{"formula": "HfZr2SiO8", "sg": "I-4", "xc": "WC", "remark": "doubtful: it includes the strain energy of another functional's geometry", "ΔEf [eV atom⁻¹]": -3.42}